First-principles data

- Na7CaTi8Te16 (P-3m1): r²SCAN (remark: the magnetic order is undecided) net spin moment 0.3 μB per atom
- monoclinic GeSi$_2$Te$_5$ (P2$_1$/c): r2SCAN+rVV10 net spin moment 0.0 μB per atom
- tetragonal SnInV$_6$ (P4/mmm), double counting: fixed, bands: pbesol, kelvin: 600: PBEsol+DMFT at 600 K with a fixed double counting, paramagnetic DMFT bandgap E$_g$ in the PM phase 0.0 eV, mass enhancement m*/m from DFT+DMFT 1.73, linear specific-heat coefficient γ (DMFT, per f.u.) 56.1 mJ/(mol K²), largest screened local moment along one axis from paramagnetic DMFT 0.80 Bohr magnetons, max. local √⟨m_z²⟩ (DMFT) 2.14 Bohr magnetons
- rhombohedral Ir$_5$Ni$_5$Ba$_6$Rb$_4$O$_{30}$ (01-12) surface (R-3m): r²SCAN surface energy per unit area 0.6 J m⁻²
- rhombohedral MoAl$_2$O$_6$ (R3): r²SCAN volume 10 Å^3/atom
- cubic Ni$_3$CoMn$_4$As$_4$ (P-43m): r²SCAN net spin moment 1.3 μB per atom
- rhombohedral Ni$_3$(PO$_4$)$_2$ (nickel(II) phosphate) (R-3m): r2SCANh largest local moment 1.71 Bohr magnetons, J$_s$ 0.00 T, E(lowest non-FM order) − E(FM) -6 meV per magnetic atom
- tetragonal Mn$_3$MgTe$_4$ (P4/nmm): r2SCAN+rVV10 B$_0$ 23 GPa